Calculations on the reaction O-H* + HfCp(OMe)3 → O-Hf(C5H5)(OMe)2* + MeOH (HfCp(OMe)3 = (cyclopentadienyl)trimethoxohafnium) at a full inhibitor layer of aniline (bound by aniline + OH* → C6H6N* + H2O; 4.2 per nm²) on amorphous HfO2 with 6.7 OH per nm² (1.19 nm² cell, gas at 10 Pa) with transition-state theory on optB88-vdW//r2SCAN+rVV10 (remark: not checked against measurements; a surface atom is drawn up, over an unknown barrier; an unconfirmed saddle; one patch of a glass that a learned potential made; with estimated vibrations) yield a log10 of the net rate per site in s⁻¹, ignoring competing reactions (150 °C) of -21.8, a log10 of the net rate per site in s⁻¹, ignoring competing reactions (250 °C) of -19.0 and a log10 of the net rate per site in s⁻¹, ignoring competing reactions (350 °C) of -17.1.